- tetragonal LaBa$_{4}$S$_{5}$ (I4/m): r2SCAN+rVV10 nearest-neighbour bond length d(La–S) 2.95 Å, nearest-neighbour bond length d(Ba–S) 3.13 Å
- tetragonal Ga$_{4}$Pt$_{3}$MgY$_{2}$ (P-4m2): r²SCAN nearest-neighbour bond length d(Pt–Ga) 2.44 Å, nearest-neighbour bond length d(Mg–Ga) 2.61 Å, nearest-neighbour bond length d(Y–Pt) 3.14 Å
- monoclinic VNp$_{2}$Tl$_{3}$S$_{6}$ (C2/m): r²SCAN nearest-neighbour bond length d(V–S) 2.59 Å, nearest-neighbour bond length d(Np–S) 2.75 Å, nearest-neighbour bond length d(Tl–S) 3.19 Å
- trigonal BaZrP$_{2}$O$_{8}$ (P-3): r²SCAN nearest-neighbour bond length d(P–O) 1.51 Å, nearest-neighbour bond length d(Zr–O) 2.07 Å, nearest-neighbour bond length d(Ba–O) 3.01 Å
- Ba3BiI3 (Pm-3m): r2SCAN+rVV10 nearest-neighbour bond length d(Ba–Bi) 3.51 Å, nearest-neighbour bond length d(Ba–I) 3.51 Å
- cubic Mg$_{24}$Tb$_{5}$ (I-43m): r²SCAN minimum Mg–Mg interatomic distance 2.86 Å, nearest-neighbour bond length d(Tb–Mg) 3.23 Å
- monoclinic W$_{2}$NdRbO$_{8}$ (C2/c): r²SCAN nearest-neighbour bond length d(W–O) 1.77 Å, nearest-neighbour bond length d(Nd–O) 2.38 Å, nearest-neighbour bond length d(Rb–O) 2.92 Å
- RhIr2Ga4 (I4/mmm): r²SCAN nearest-neighbour bond length d(Ir–Ga) 2.58 Å, nearest-neighbour bond length d(Rh–Ga) 2.58 Å
- monoclinic AlGaAu$_{6}$Ba$_{2}$ (C2/m): r²SCAN nearest-neighbour bond length d(Au–Al) 2.52 Å, nearest-neighbour bond length d(Au–Ga) 2.55 Å, nearest-neighbour bond length d(Ba–Au) 3.52 Å
- VCr3 (Cmcm): r²SCAN nearest-neighbour bond length d(V–Cr) 2.54 Å, minimum Cr–Cr interatomic distance 2.55 Å
- trigonal Hf$_{10}$Si$_{7}$ (P-31m): r²SCAN nearest-neighbour bond length d(Hf–Si) 2.56 Å, minimum Hf–Hf interatomic distance 2.79 Å
- EuCu6P2 (No. 123): r²SCAN nearest-neighbour bond length d(Cu–P) 2.28 Å, minimum Cu–Cu interatomic distance 2.51 Å, nearest-neighbour bond length d(Eu–P) 3.15 Å
- orthorhombic UNiCsS$_{3}$ (Cmcm): r2SCAN+rVV10 nearest-neighbour bond length d(Ni–S) 2.27 Å, nearest-neighbour bond length d(U–S) 2.65 Å, nearest-neighbour bond length d(Cs–S) 3.48 Å
- HI (C2/c): r2SCAN+rVV10 nearest-neighbour bond length d(H–I) 1.64 Å
- orthorhombic BiLaSb (Cmce): r2SCAN+rVV10 minimum Sb–Sb interatomic distance 2.85 Å, minimum Bi–Bi interatomic distance 3.17 Å, nearest-neighbour bond length d(La–Sb) 3.22 Å
- hexagonal RuScAs (P-62m): r²SCAN nearest-neighbour bond length d(Ru–As) 2.48 Å, nearest-neighbour bond length d(Sc–As) 2.74 Å